First-principles data

Compound	Symmetry	Theory	V/N [Å3/atom]
TaNb4Ga3	I4/mcm	DFT-r2SCAN	16.8
MgSnSi2O6	C2/c	DFT-PBEsol	13.3
Pb4Si4Ge3C5	Imm2	PET-MAD-S 1.6 (machine-learned potential)	19.0
BaSrCd2	R3m	DFT-HSE06	43.5